H₂IRb [Pmmn, #59], on the lattice of CsH2I | DFT (r2SCAN) (remark: without LO-TO splitting) | highest-frequency Γ mode without LO–TO splitting 4343 cm⁻¹
KRb2CuO2 [I4/mmm] | SOGGA (remark: without LO-TO splitting) | highest-frequency Γ mode without LO–TO splitting 622 cm⁻¹
HgZnSSe [R3m], -1.5% biaxial strain in the (0001) plane, other dimensions held | r2SCANh | calculated E_gap 0.67 eV
FPtSr [R3̄m, #166] | DFT (PBEsol) | arithmetic mean of the Voigt and Reuss shear moduli 31.96 GPa | Young's modulus (Voigt–Reuss–Hill average) 85.29 GPa | elastic stiffness coefficient c11 162.9 GPa | elastic stiffness coefficient c12 99.21 GPa | elastic stiffness coefficient c13 38.33 GPa | elastic stiffness coefficient c33 122.5 GPa
Ga (gallium) [Cmcm, #63] | rVV10 | mean density of states in a window of roughly ±0.2 eV centred on E_F 0.421 states/eV per atom | average Fermi velocity 12.54 10⁵ m/s
CdMgS₄Zn₂ [P4̄2m, #111], +1% biaxial strain in the (001) plane | hybrid DFT (HSE06) | softest optical mode frequency at q = 0 (negative if unstable) 73.81 cm⁻¹
ReRh₂ [Cmcm, #63] | hybrid DFT (HSE06) (remark: without LO-TO splitting) | highest-frequency Γ mode without LO–TO splitting 266 cm⁻¹
Ga₆LaZn [P4/mmm, #123] | WC | E_f -0.34 eV/atom
Pb2CdS3 [Immm], +4.5% biaxial strain in the (001) plane, other dimensions held | DD-RSH-CAM | calculated E_gap 1.23 eV
Al₃InS₄Se₂ [Cm, #8] | DFT (r2SCAN) | atomic volume 26.2 Å3/atom
B₂Bi₇Ga₂In₃ [R3m, #160] | DFT (PBEsol) | E_f 0.41 eV/atom
Al₂B₄CrMn₃ [Cm, #8] | PET-OMat-S (machine-learned potential) | E_f -0.49 eV/atom
AuHfSn [F4̄3m, #216] | vdW-DF3-opt1 (remark: without LO-TO splitting) | highest-frequency Γ mode without LO–TO splitting 148 cm⁻¹
ZrAuGe2 [P4/mmm] | optB88-vdW (remark: doubtful) | average Fermi velocity 5.889 10⁵ m/s
NbNiAs [P-62m] | DFT (PBEsol) | mean density of states in a window of roughly ±0.2 eV centred on E_F 0.626 states/eV per atom | arithmetic mean of the Voigt and Reuss shear moduli 75.74 GPa | Young's modulus (Voigt–Reuss–Hill average) 202.4 GPa | elastic stiffness coefficient c11 306.1 GPa | elastic stiffness coefficient c12 129.4 GPa | elastic stiffness coefficient c13 181.5 GPa
Lu₂MgO₆Sn [R3̄, #148], on the lattice of MgLa2SnO6 | r2SCAN+D3(BJ) | calculated E_g (direct) 4.205 eV